First-principles data

[HSE] WLu6O12 (R-3): enthalpy of formation = -3.45 eV/atom
[PET-OMat-S (machine-learned potential)] Mg2Hg2SeTe3 (P3m1): enthalpy of formation = -0.52 eV/atom
[r²SCAN] Cr2CdGeO6 (R3): enthalpy of formation = -1.97 eV/atom
[LDA] C5H3Cl2HgI2N (C2/c): enthalpy of formation = -0.24 eV/atom